Within GGA-PBE, CsCl-type RhMg (Pm-3m) is found to have an energy of formation of -0.3 eV/atom.